Compound  Symmetry  Case  Method  Result
hexagonal GaAl2B3N3P3  P-62m, no. 189  -  PBEsol+D3(BJ)  computed band gap 0.00 eV
rhombohedral NbTaC2  R-3m, no. 166  chromium replacing niobium (CrNb), 1 of 7 replaced  DFT-LDA  substitutional energy 2.04 eV